crystal, case, theory, remark, ΔrH(298 K) [eV]
reaction 3 [MoF5]2(g) → Mo(s) + 5 MoF6(g), -, CCSD(T) with measured sublimation enthalpies, -, 2.92
reaction RhF6(g) + 3 chd(g) → Rh(s) + 3 C6H6(g) + 6 HF(g), "chd: 1,3-cyclohexadiene", ωB97M(2) with measured sublimation enthalpies, the same calculation in ωB97M-V missed its lab check, -10.51
reaction Ru(dmpd)2(g) + 28 O3(g) → Ru(s) + 14 CO2(g) + 11 H2(g) + 28 O2(g), "dmpd: 2,4-dimethylpentadienyl", ωB97M-V with measured sublimation enthalpies, this method missed its lab check, -110.41